Computed values

Calculations on the CaRu$_4$Sn$_6$(001) surface (I$\bar{4}$2m) (4.9 Å thick) with r²SCAN yield an E$_{vac}$ − E$_F$ of 4.53 eV.
With DFT-LDA, we obtain for HfZrN$_2$O (I4mm) (remark: doubtful: it includes the strain energy of another functional's geometry) a mixing energy relative to Zr$_2$N$_2$O and Hf$_2$N$_2$O in the I4/mmm structure of 1.246 meV per atom.
Calculations on a sheet of thorium nitride iodide (P4/nmm) (N = 2 layers) with r2SCAN+D3(BJ) yield an E$_{vac}$ − E$_{CBM}$ of 3.08 eV.
With HSE, we obtain for O-site Cl (next to 1 Mo) in molybdic oxide (Pnna) (on 1 of 24 sublattice sites) a calculated maximum gap around the Fermi energy of 2.433 eV and a calculated occupied-unoccupied gap of 0.000 eV. Experiment gives undoped MoO3 (Pnma) a band gap of 2.9 eV (crystalline).